Simulation summary

We ran HSE06 ΔSCF on an O atom (bonded to 3 Al at 1.77 to 1.82 Å; 2.3 Å from the defect's centre; 2.8 Å into the amorphous Al2O3 from the interface) at an O vacancy (charge +1; spin moment 1 μB; 4.4 Å into the amorphous Al2O3 from the interface) in a stack of amorphous Al2O3 on β-Ga2O3(-201) (remark: atoms' shifts narrowly missed their lab check; one small model of the interface; the glass has partly ordered; the mean of any spin-split line; includes this model's interface dipole) and found that its O 1s core-level shift (CLS) relative to the mean line inside the defect-free β-Ga2O3 is 1.23 eV. When an O atom (bonded to C and Al; accepting an H bond from O; one of 3 alike) of intact adsorbed Al(OMe)3 on hydroxylated α-Al2O3(0001), with 15.3 bridging OH per nm² (coverage 0.73 per nm²) is calculated with HSE06 ΔSCF on r2SCAN+rVV10 geometries (remark: not checked against measurements), the core-level O 1s binding-energy shift (relative to O bonded to C and Al in gaseous Al(OMe)3) is -1.60 eV. When an O atom (bonded to C, and to Si of the surface; one of 2 alike) of intact adsorbed CO2 on bare (0001)-oriented β-Si3N4 surface (adsorption density 0.67 nm⁻²) is calculated with PBEsol ΔSCF on r2SCAN+rVV10 geometries (remark: not checked against measurements; the surface is metastable, as it has a lower form), the O 1s binding energy shift relative to O bonded to C in gas-phase CO2 is -2.40 eV. We ran LAK ΔSCF on r2SCAN geometries on an O atom (neighbours Zn at 1.97 Å (which has 4 O), Ga at 2.02 Å (5 O), Zn at 2.10 Å (5 O), In at 2.16 Å (6 O)) in amorphous indium gallium zinc oxide with an atomic ratio of In:Ga:Zn = 1:3:6 (pristine, quenched model 5) (remark: not checked against measurements; a learned potential made the glass) and found that its O 1s XPS binding energy shift vs. the mean over O atoms in the defect-free film is -0.49 eV. We ran HSE06 ΔSCF on r2SCAN geometries on an O atom (neighbours Zn at 2.02 Å (which has 4 O), Ga at 2.07 Å (5 O), Zn at 2.10 Å (4 O), In at 2.21 Å (5 O); 3.83 Å from the defect) at an O vacancy (charge +2; the missing O was bonded to 4 Zn; nearest metals Zn at 2.0 Å, Zn at 2.1 Å, Zn at 2.1 Å, Zn at 2.3 Å and Ga at 3.3 Å) in amorphous indium gallium zinc oxide with an atomic ratio of In:Ga:Zn = 5:1:6 (remark: not checked against measurements; a learned potential made the glass; without the cell's charged background, about 0.2 eV higher per unit of positive charge) and found that its O 1s XPS binding energy shift vs. the mean over O atoms in the defect-free film is 0.17 eV. When the boron–boron complex (B_{Mg}–B_{Mg}) in magnesium oxide (MgO) (Fm-3m) (charge 0, atom: O with 1 B at 1.49 Å and 4 Mg at 1.98 to 2.29 Å, 1.5 Å from the defect) is calculated with HSE06 ΔSCF on r2SCAN geometries (remark: such values missed their lab check), the O 1s XPS chemical shift relative to the defect-free host is 0.67 eV. We ran HSE06 ΔSCF on r2SCAN geometries on copper incorporated on the lanthanum sublattice in hexagonal La2O3 (charge 0, atom: O with 3 La at 2.27 to 2.33 Å, 2.5 Å from the defect) (remark: such values missed their lab check) and found that its ΔEB(O 1s) relative to the same site in the perfect lattice is -0.52 eV and its O 1s core-level shift with respect to the site-averaged pristine bulk value is -0.38 eV. We ran r2SCAN ΔSCF on r2SCAN+rVV10 geometries on an O atom (bonded to S, and to Hf of the surface) of intact adsorbed SO2 on amorphous HfO2 surface with OH at an areal density of 6.7 nm⁻² (adsorption density 0.84 nm⁻²) (remark: not checked against measurements; one small patch, and a learned potential made the glass) and found that its O 1s binding energy shift relative to O bonded to S in gas-phase SO2 is -4.22 eV, its O 1s CLS in the initial-state approximation, relative to O bonded to S in isolated SO2 molecules is -2.30 eV and its final-state term of ΔBE(O 1s) vs. gas-phase SO2 (reference O bonded to S) is -1.92 eV. When an O atom (bonded to H and C) of intact adsorbed acetic acid on Pt(111) (clean surface) (adsorption density 0.94 nm⁻²) is calculated with PBEsol ΔSCF on r2SCAN+rVV10 geometries (remark: not checked against measurements), the O 1s BE shift (adsorbate-free surface WF added, ref. O bound to H and C in AcOH gas) is -1.39 eV. When an O atom (neighbours Ga at 1.89 Å (which has 4 O), In at 2.22 Å (6 O), Zn at 2.25 Å (5 O), In at 2.46 Å (6 O), In at 2.54 Å (4 O); 3.01 Å from the defect) at an O vacancy (charge 0; the missing O was bonded to 1 In, 1 Ga and 1 Zn; nearest metals In at 1.8 Å, Ga at 2.5 Å, Zn at 2.6 Å, Zn at 2.7 Å and In at 3.3 Å) in amorphous indium gallium zinc oxide with an atomic ratio of In:Ga:Zn = 3:2:1 is calculated with LAK ΔSCF on r2SCAN geometries (remark: not checked against measurements; a learned potential made the glass; it may ionize in a larger cell), the O 1s XPS binding energy shift vs. the mean over O atoms in the defect-free film is -0.40 eV. When an O atom (bonded to 2 Si at 1.60 to 1.72 Å with an angle of 138°; 3.4 Å from the defect's centre; 0.1 Å into the amorphous SiO2 from the interface) at interstitial H (charge -1; 2.6 Å into the Si from the interface) in a stack of SiO2 on Si(110) is calculated with PBEsol ΔSCF on HSE06 geometries (remark: atoms' shifts narrowly missed their lab check; one small model of the interface), the O 1s BE shift vs. the same atom without the defect is -1.05 eV, the initial-state part of the defect-induced O 1s BE shift (same atom, with vs. without the defect) is -0.90 eV and the final-state (screening) contribution to the O 1s binding energy shift relative to the same atom in the defect-free structure is -0.15 eV. When an O atom (neighbours Zn at 1.87 Å (which has 4 O), Zn at 1.88 Å (4 O), Zn at 1.93 Å (4 O); 2.84 Å from the defect) at an O vacancy with one H 3.9 Å away (charge -1; as H on metal; the missing O was bonded to 4 Zn; the metals nearest to the vacant site are Zn at 1.6 Å, Zn at 1.8 Å, Zn at 1.9 Å, Zn at 2.1 Å and Zn at 2.9 Å) in amorphous ternary oxide containing gallium and zinc in a mole ratio of 1 to 2 is calculated with HSE06 ΔSCF on r2SCAN geometries (remark: not checked against measurements; a learned potential made the glass; it may ionize in a larger cell; metals trap two of the electrons, and in HSE06 such forms are almost never as stable as charge +1; without the cell's charged background, about 0.2 eV higher per unit of positive charge), the O 1s XPS binding energy shift vs. the mean over O atoms in the defect-free film is -0.85 eV.